Within r²SCAN, the (11-20) surface of Li6NCl3 (space group P-3m1) (7.2 Å film) is found to have a surface energy σ of 0.49 J/m². A neutral Zn vacancy (14-fold site) in TaCu2Zn3 (space group P4/mmm) (24-atom cell, from the pure elements) was studied in PET-MAD-S 1.6 (machine-learned potential), where its energy of formation equals 1.37 eV. Within r²SCAN, CoNi₅S₈ (space group No. 119) is found to have a near-Fermi-level density of states (DOS, window half-width ≈ 0.4 eV) of 0.537 states/eV per atom. K₂NaInI₄ (space group No. 10) was studied in TPSS, where its formation energy equals -1.26 eV per atom. WPt₆Ni (space group No. 123) was studied in r²SCAN, where its near-Fermi-level density of states (DOS, window half-width ≈ 0.4 eV) equals 0.777 states/eV per atom. Within SOGGA, Cu substituting for Pd (next to 6 Ag and 6 Pd) in PtPd2Ag3 (space group P-3m1) (8.33% Cu) (remark: doubtful) is found to have a near-Fermi-level density of states (DOS, window half-width ≈ 0.4 eV) of 0.629 states/eV per atom. Within LDA, a (100) slab of Mg₂Au₂Ag₃ (space group No. 12) (8.8 Å thick film) is found to have a near-Fermi-level density of states (DOS, window half-width ≈ 0.2 eV) of 0.288 states/eV per atom. WMoSSe₃ (space group No. 6) was studied in r²SCAN, where its calculated energy gap equals 0.96 eV.